Calculated properties

## Sn on Ta's site in amorphous Ta50N32O18, mean over sites
RPBE on r²SCAN geometries results
remark: not checked against measurements; a learned potential made the glass; only 2 sites gave a value; sites were chosen for an easy hop of the host's atom
migration barrier into a neighboring Ta vacancy: 0.78 eV
vacancy-hop activation energy relative to Ta self-diffusion (migration barrier difference minus binding energy): -0.81 eV

## boron in place of an tantalum atom in amorphous Ta₂N, mean over sites
r2SCAN meta-GGA results
remark: not checked against measurements; a learned potential made the glass; some hops don't start from their lowest state; sites were chosen for an easy hop of the host's atom
migration barrier into a neighboring Ta vacancy: 0.43 eV

## W on Ta's site in amorphous Ru37Ta37N26, mean over sites
r2SCAN meta-GGA results
remark: not checked against measurements; a learned potential made the glass; only 2 sites gave a value; sites were chosen for an easy hop of the host's atom
migration barrier into a neighboring Ta vacancy: 1.67 eV

## tin in place of an tantalum atom in amorphous TaN, mean over sites
RPBE on r²SCAN geometries results
remark: not checked against measurements; a learned potential made the glass; some hops don't start from their lowest state; only 2 sites gave a value; sites were chosen for an easy hop of the host's atom
migration barrier into a neighboring Ta vacancy: 1.23 eV